CdZnSeTe (R3m, rhombohedral), (101̄0)-plane biaxial strain: +1.2% by DFT (LDA) (remark: without LO-TO splitting) -> top zone-centre optical mode 186 1/cm
Ta4FeTe4Se4 (F-43m) by DFT-PBE (remark: not the ground state) -> maximum site-projected spin moment 3.033 μ_B
trisilver phosphide (P6₃/mmc, hexagonal) by SevenNet-l3i5 (machine-learned potential) -> ΔEf 0.15 eV per atom
K₂SbNbO₆ (P4/mmm, tetragonal), (001)-plane biaxial strain: -1.6% by PET-OMAD-S (machine-learned potential) -> volume per atom 12.3 Å3/atom
ordered Cd₀.₅Zn₀.₅S (P3m1, trigonal) by HSEsol -> computed electronic band gap 2.34 eV
Li₂PbNAs (P4/mmm, tetragonal) by DFT-PBE -> average DOS within approximately ±0.2 eV of the Fermi level 0.574 states/eV per atom, Voigt–Reuss–Hill shear modulus 29.23 GPa, Hill-averaged Young's modulus 75.50 GPa, C11 106.7 GPa, C12 47.97 GPa, C13 28.28 GPa
CaFeOS (Pmmm, orthorhombic) by MACE-MPA-0 (machine-learned potential) -> lowest optical-branch frequency at the BZ center (negative for an imaginary mode) -180.8 1/cm
HfZrPt₆B (P4mm, tetragonal) by SevenNet-0 (machine-learned potential) (remark: without LO-TO splitting) -> top zone-centre optical mode 612 1/cm
Li₂Co₃SbO₈ (R3̄m, rhombohedral) by DFT-PBE -> volume per atom 10.1 Å3/atom
CdGeBr6, sheet by HSE06@PBE -> valence band maximum below the vacuum level 7.78 eV
dinickel silicide (Pnma, orthorhombic), ε_biax = +3% in the (001) plane, all other strains zero by DFT-PBEsol -> computed electronic band gap 0.00 eV; vs experiment: unstrained Ni2Si (Pnma): band gap = 0 eV (metallic, no gap)
ordered Al₀.₂₅Ga₀.₇₅N (Pc, monoclinic) by DFT-PBE -> volume per atom 11.5 Å3/atom